Simulation summary

HSE06-D3(BJ)//r²SCAN+rVV10 predicts that the ligand transfer F* + TiCl4 → Cl* + TiFCl3, which hands Cl to the added Zn atom (originally bonded to 5 F) on (110) surface of ZnF2 with one extra ZnF2 unit (1.65 nm² cell) (remark: r2SCAN+rVV10 missed its lab check on barriers; a higher saddle may lie on the way; a lower path may exist; a more strongly bound state lies off this path; the product has a lower form; the saddle may be that of another motion) has an overall barrier (largest rise from any state to a later one, desorption included) of 1.34 eV. HSE06-D3(BJ)//r²SCAN+rVV10 with a ωB97M-V cluster correction predicts that the reaction O-Pd(acac)* + HCOOH → O-Pd(O2CH)* + Hacac (co-reactant's ligand exchange; following O-H* + Pd(acac)2 → O-Pd(acac)* + Hacac; the grafted Pd is bonded to one O and one OH of the surface) on α-cristobalite SiO2(101) with a single-silanol density of 4.9 nm⁻² (1.63 nm² cell) (remark: r2SCAN+rVV10 missed its lab check on barriers; other bonds change too) has an overall barrier (largest rise from any state to a later one, desorption included) of 1.91 eV. r²SCAN+rVV10 predicts that the ligand transfer Cl* + SiI(CH3)3 → I* + SiCl(CH3)3, which hands I to a top Hf atom (originally bonded to 4 O and 3 Cl) on chlorinated m-HfO2(-111) with 9.2 Cl/nm² (1.31 nm² cell) (remark: this method missed its lab check on barriers; a lower path may exist; includes a rearrangement after desorption; includes the strain of a crowded layer) has an overall barrier (largest rise from any state to a later one, desorption included) of 2.11 eV. rev-vdW-DF2//r²SCAN+rVV10 gives the reaction O-H* + Nb(OEt)5 → O-Nb(OEt)4* + EtOH (first ligand exchange) on hydroxylated α-Al2O3(0001), with 15.3 bridging OH per nm² (1.37 nm² cell) (remark: r2SCAN+rVV10 missed its lab check on barriers; the path ends above the lowest product, and the step's own rise may be far lower) an overall barrier (largest rise from any state to a later one, desorption included) of 1.47 eV.